First-principles data

crystal & case & theory & remark & stable charge with the Fermi level at the VBM of Al0.25Ga0.75N [e] & stable charge with the Fermi level at the CBM of Al0.25Ga0.75N [e] \\
\hline
an O vacancy near the interface of SiO2 on the polar faces of Al0.25Ga0.75N & 4.7 Å into the amorphous SiO2 from interface 2, the N face, (000-1), of Al0.25Ga0.75N against SiO2, at a site bonded to 2 Si & r2SCAN & one site in one model; shallow levels aren't counted; its rebonding leaves an atom further out short of a bond & 2 & 0.00 \\
interstitial O in the near-interface region of the Al$_{2}$O$_{3}$/Al$_{0.25}$Ga$_{0.75}$N(0001) system & 0.9 Å into the amorphous Al2O3 from interface 1, the Ga face, (0001), of Al0.25Ga0.75N against Al2O3, bonded to 3 Al at charge +1, bonded to 3 Al at charge -2 & TASK & one site in one model; shallow levels aren't counted; the defect moves or rebonds away from this site & 0.00 & -2 \\